Simulation summary

Compound & Space group & Theory & Remark & Pugh's ductility index (B/G) & P-wave velocity V$_P$ [km s⁻¹] & Transverse speed of sound [km s⁻¹] & Debye sound velocity v$_D$ [km s⁻¹] & Debye temperature T$_D$ [K] & Amorphous limit of the lattice thermal conductivity [W m-1 K-1] \\
\hline
C$_2$H$_3$KN$_8$O$_2$ & P-1, No. 2 & r²SCAN+rVV10 & - & 2.03 & 4.62 & 2.52 & 2.81 & 380 & 1.1 \\
CoTaZn & Cmcm, No. 63 & DFT (r2SCAN) & metallic, and in good metals electrons carry most of the heat & 2.53 & 5.09 & 2.59 & 2.90 & 361 & 1.0 \\